Computed values

| formula | space group | system | functional | remark | ²⁹Si Fermi contact term [MHz] | axial spin-dipolar term b of the ²⁹Si A-tensor (A∥ = a_iso + 2b) [MHz] |
|---|---|---|---|---|---|---|
| diamond cubic Si | Fd-3m | Mn on Si's site, charge 0, spin 3/2, about C3v symmetry, nucleus: Si with 4 Si at 2.34 to 2.36 Å, 5.92 Å from the atom with the most spin, mean of 3 alike | r²SCAN on HSE06 geometries | may be spin-contaminated; the isotropic part lacks core polarization | -4.04 | -0.53 |